ZnTi$_2$O (space group Cmcm, #63) / DFT (r2SCAN) / bulk elastic modulus 158 GPa
Ni$_7$MgSi$_4$O$_{16}$ (space group R$\bar{3}$m, #166), ion: O, by: vacancy, directions: 3 / a learned potential (on structures that it relaxed and DFT didn't) / O vacancy migration barrier for 3D diffusion (machine-learning potential) 1.99 eV